Calculated properties

compound & space group & theory & net magnetic moment [μB/atom] \\
\hline
Sb2Te3 & R3m, rhombohedral & rev-vdW-DF2 & 0.00 \\
Li-Sc-Zn compound LiScZn4 & Pmmm, orthorhombic & r²SCAN+rVV10 & 0.00 \\
CaIrO3-type Al2O3 & Cmcm & r²SCAN+rVV10 & 0.00 \\
KBaAlF6 & P3m1 & r2SCAN meta-GGA & 0.00 \\
Ba-Ag-Ga compound BaAgGa & P-6m2, hexagonal & r²SCAN+rVV10 & 0.00 \\
cesium cadmium hydride (Cs3CdH5) & I4/mcm, tetragonal & r²SCAN+rVV10 & 0.00 \\
iron cobalt gallium silicide (FeCoGaSi) & F-43m, cubic & r2SCAN meta-GGA & 0.00 \\
RaCaRh2H6 & Fm-3m & r2SCAN meta-GGA & 0.00 \\